ordered Al<sub>0.5</sub>In<sub>0.5</sub>B<sub>5</sub>As<sub>6</sub> (Cm, no. 8) by DFT (PBEsol) => ΔE<sub>mix</sub> vs. Pm AlB<sub>5</sub>As<sub>6</sub> and Pm InB<sub>5</sub>As<sub>6</sub> 1.605 meV/atom